{"compound": "TaGa11La6O28 (11-2) surface", "space_group": "C2", "system": "atoms: as cut", "method": "r2SCAN+rVV10", "semilocal ionization energy [eV]": 5.84, "semilocal electron affinity χ = E_vac − EC [eV]": 1.59}
{"compound": "NdIrSi3", "space_group": "I4mm", "method": "DFT (r2SCAN)", "modulus of rigidity [GPa]": 70, "Young's modulus E [GPa]": 179}
{"compound": "Cu2SiTeS2", "space_group": "Imm2", "method": "r2SCAN+rVV10", "mean atomic volume [Å3/atom]": 19.9}
{"compound": "ZrCuSiAs-type ZnLaAsO", "space_group": "P4/nmm", "method": "DFT (r2SCAN)", "volumetric mass density [g cm⁻³]": 6.44, "energy above the convex hull of competing phases [meV per atom]": -130, "atomisation energy per atom [eV atom⁻¹]": 4.86}